Simulation summary

| crystal | space group | system | method | remark | result |
|---|---|---|---|---|---|
| BaSrMgB₂S₆ | Cm | biaxial ε_∥ = -1%, (100) plane | r2SCAN | - | largest B–ligand distance in the first coordination shell 1.824 Å; ε_⊥ (normal to the (100) plane) 0.722 % |
| Sr₃Ti₂GeO₉ | P-3m1 | - | HSE06 | - | crystal density 5.537 g/cm^3; mean NN distance 2.078 Å; cell parameter a 5.458 Å; c 6.686 Å; average nearest-neighbor distance at the 6-coordinate Ge site 1.896 Å |
| ScInAl2N4 | P-4m2 | +2.4% biaxial strain in the (001) plane, other dimensions held | vdW-DF-cx | - | calculated band gap E_g 1.78 eV |
| Zr₂Ti₃WC₆ | P4/mmm | - | r2SCAN+SOC | - | V/N 11.2 Å³ per atom |
| InAlAsSb | Pmm2 | uniaxial [010] strain of +2.4% | PBEsol | - | V/N 28.6 Å³ per atom |
| IrPtSi2 | Pmn21 | - | SevenNet-l3i5 (machine-learned potential) | without LO-TO splitting | highest optical phonon frequency at Γ 391 1/cm |
| BaMgPd₂Zn₂ | P-3m1 | - | PET-OMAD-S (machine-learned potential) | - | V/N 20.9 Å³ per atom |
| V₄NiPd | Cmmm | +3% biaxial strain in (001), no Poisson relaxation | r2SCAN | - | mean NN distance 2.606 Å; minimum first-shell coordination distance d_min of V 2.606 Å; largest V–ligand distance in the first coordination shell 2.935 Å |
| CuInSiS₄ | I-4 | biaxial ε_∥ = +0.5%, (001) plane | r2SCAN+D4 | - | wavenumber of the lowest-lying optical phonon at the Brillouin zone centre (negative if imaginary) 85.13 1/cm; mean high-frequency relative permittivity 6.242; long-wavelength refractive index n_∞ averaged over polarisation directions 2.498 |
| SnTe | P42/mmc | on the lattice of PtTe | PBEsol | - | mean Fermi velocity ⟨v_F⟩ 7.710 10⁵ m/s; free-carrier plasma energy averaged over all directions 5.744 eV; free-carrier plasma energy in the ab plane 5.624 eV; unscreened plasma frequency along c 5.976 eV; orientationally averaged ρλ figure of merit 12.99 10⁻¹⁶ Ω m²; ab-plane ρ × λ 13.61 10⁻¹⁶ Ω m² |
| La₃P₂S | C2/m | - | r2SCAN | - | cell parameter a 7.371 Å; b-axis lattice constant 4.254 Å; c 10.40 Å; crystal density 5.202 g/cm^3; mean NN distance 2.979 Å; mean separation ⟨d⟩ between sulfur and its 6 closest neighbors 3.037 Å |
| Ag₂InAlSe₄ | I-4 | - | PBEsol | - | ΔE_f -0.47 eV atom⁻¹ |
| Ta₂NbV₃ | R-3m | - | PBEsol | - | V/N 15.5 Å³ per atom |
| Ta₂MoCB₂ | Pm | - | PBEsol | - | V/N 11.4 Å³ per atom |
| CuHg₂BS₄ | I-4 | uniaxial [100] strain of +1.5% | r2SCAN | - | ΔE vs. the undeformed cell 0.789 meV per atom; σ_uniaxial (tensile > 0) 0.888 GPa |
| SnFBr | C2/m | - | rVV10 | - | cell parameter a 5.902 Å; b-axis lattice constant 5.899 Å; c 7.810 Å; crystal density 5.317 g/cm^3; conventional-cell β 91.16 ° |